First-principles data

isolated Al⁰–Os⁰ atom pair, lowest electronic state found, relative to the separate atoms by scalar-relativistic r2SCAN (remark: not checked against measurements; lacks spin-orbit coupling, which matters here) => interaction energy ΔE_int at 1.5 Å 10.53 eV, interaction energy ΔE_int at 1.6 Å 5.769 eV, interaction energy ΔE_int at 1.8 Å 0.111 eV, interaction energy ΔE_int at 2 Å -2.160 eV, interaction energy ΔE_int at 2.2 Å -3.002 eV
isolated Be⁰–Rh⁰ atom pair, lowest electronic state found, relative to the separate atoms by scalar-relativistic PBE0 (remark: not checked against measurements) => interaction energy ΔE_int at 0.9 Å 45.78 eV, interaction energy ΔE_int at 1 Å 26.83 eV, interaction energy ΔE_int at 1.1 Å 15.58 eV, interaction energy ΔE_int at 1.2 Å 8.878 eV, interaction energy ΔE_int at 1.3 Å 4.421 eV, interaction energy ΔE_int at 1.4 Å 1.480 eV
an isolated pair of neutral K and Zn atoms, lowest electronic state found, relative to the separate atoms by scalar-relativistic LDA (remark: not checked against measurements) => interaction energy ΔE_int at 3 Å -0.100 eV, interaction energy ΔE_int at 3.25 Å -0.188 eV
isolated Al⁰–Ti⁰ atom pair, lowest electronic state found, relative to the separate atoms by scalar-relativistic Hartree-Fock (remark: not checked against measurements) => interaction energy ΔE_int at 0.45 Å 873.0 eV, interaction energy ΔE_int at 0.5 Å 644.6 eV, interaction energy ΔE_int at 0.6 Å 381.0 eV, interaction energy ΔE_int at 0.7 Å 247.0 eV, interaction energy ΔE_int at 0.8 Å 168.8 eV, interaction energy ΔE_int at 0.9 Å 112.2 eV
isolated He⁰–Ga⁰ atom pair, lowest electronic state found, relative to the separate atoms by scalar-relativistic r2SCAN (remark: not checked against measurements) => interaction energy ΔE_int at 2.2 Å 0.224 eV, interaction energy ΔE_int at 2.4 Å 0.120 eV, interaction energy ΔE_int at 2.6 Å 0.064 eV, interaction energy ΔE_int at 2.8 Å 0.035 eV
isolated Be⁰–Mo⁰ atom pair, lowest electronic state found, relative to the separate atoms by scalar-relativistic ωB97M-V (remark: not checked against measurements) => interaction energy ΔE_int at 0.8 Å 83.48 eV, interaction energy ΔE_int at 0.9 Å 51.25 eV, interaction energy ΔE_int at 1 Å 31.61 eV, interaction energy ΔE_int at 1.1 Å 19.91 eV, interaction energy ΔE_int at 1.2 Å 13.08 eV, interaction energy ΔE_int at 1.3 Å 8.943 eV
an isolated pair of neutral Ir and Bi atoms, lowest electronic state found, relative to the separate atoms by scalar-relativistic Hartree-Fock (remark: not checked against measurements; lacks spin-orbit coupling, which matters here) => interaction energy ΔE_int at 2 Å 5.160 eV, interaction energy ΔE_int at 2.2 Å 1.692 eV, interaction energy ΔE_int at 2.4 Å 0.255 eV
an isolated pair of neutral Y and Nb atoms, lowest electronic state found, relative to the separate atoms by scalar-relativistic MP2 (remark: not checked against measurements) => interaction energy ΔE_int at 0.3 Å 9831.0 eV, interaction energy ΔE_int at 0.45 Å 3346.7 eV, interaction energy ΔE_int at 0.5 Å 2386.1 eV, interaction energy ΔE_int at 0.6 Å 1312.8 eV, interaction energy ΔE_int at 0.7 Å 787.9 eV, interaction energy ΔE_int at 0.8 Å 492.9 eV